Calculated properties

stannite-type CdCu₂GeTe₄, Cd-site Sn, 1 out of 5
functional: r²SCAN+rVV10
remark: doubtful: it includes the strain energy of another functional's geometry
energy of substitution: 1.28 eV

tetragonal AuNbZr₂(110) surface in No. 123, film 9.7 angstroms in thickness
functional: HSE03
calculated Eg: 0.00 eV